Crystal	Case	Functional	Remark	¹⁷O quadrupole coupling constant (C_Q) [MHz]	Asymmetry ηQ of the quadrupole coupling tensor
low-density non-crystalline InGaZnO4 (mass density 5.53 g/cm³)	O atom (bonded to 3 In and 1 Ga; 3.15 Å from the defect) at interstitial H (charge +1; as a hydroxyl; nearest metals In at 2.7 Å, In at 2.7 Å, Ga at 2.9 Å, In at 3.6 Å and Ga at 4.0 Å)	r²SCAN	such values missed their lab check; a learned potential made the glass	2.85	0.57